Calculations on C₉H₁₈S₂Te (P2₁) with r²SCAN+rVV10 yield a single-crystal elastic constant C46 of 3.3 GPa.
Calculations on PdCrTaO₆ (P4₂nm) with r²SCAN+U yield a single-crystal elastic constant C11 of 285 GPa, a single-crystal elastic constant C12 of 220 GPa, a single-crystal elastic constant C13 of 167 GPa, a single-crystal elastic constant C33 of 445 GPa, a single-crystal elastic constant C44 of 113 GPa and a single-crystal elastic constant C66 of 226 GPa.
Calculations on C₉H₆S₂ (P1̄) with r²SCAN+rVV10 yield a single-crystal elastic constant C11 of 17.9 GPa, a single-crystal elastic constant C12 of 6.8 GPa, a single-crystal elastic constant C13 of 5.4 GPa, a single-crystal elastic constant C22 of 32.2 GPa, a single-crystal elastic constant C23 of 8.0 GPa and a single-crystal elastic constant C33 of 26.4 GPa.
With DFT (r2SCAN), we obtain for carlfriesite (CaTe₃O₈) a single-crystal elastic constant C46 of -0.7 GPa.
With DFT (r2SCAN), we obtain for Hf₄GaC₂Te (P6̄m2) a single-crystal elastic constant C11 of 285 GPa, a single-crystal elastic constant C12 of 70.4 GPa, a single-crystal elastic constant C13 of 85.4 GPa, a single-crystal elastic constant C33 of 277 GPa and a single-crystal elastic constant C44 of 110 GPa.
Calculations on ZnIn2Te2S2 (P1) with r²SCAN+rVV10 yield a single-crystal elastic constant C45 of 0.1 GPa, a single-crystal elastic constant C46 of 0.1 GPa and a single-crystal elastic constant C56 of -1.0 GPa.
With DFT (r2SCAN), we obtain for CaAu₃Sn₂ (C2/m) a single-crystal elastic constant C11 of 108 GPa, a single-crystal elastic constant C12 of 67.9 GPa, a single-crystal elastic constant C13 of 63.9 GPa, a single-crystal elastic constant C22 of 99.1 GPa, a single-crystal elastic constant C23 of 54.2 GPa and a single-crystal elastic constant C33 of 130 GPa.
Calculations on WMo2NiB3 (Cmcm) with DFT (r2SCAN) yield a single-crystal elastic constant C44 of 206 GPa, a single-crystal elastic constant C55 of 233 GPa and a single-crystal elastic constant C66 of 240 GPa.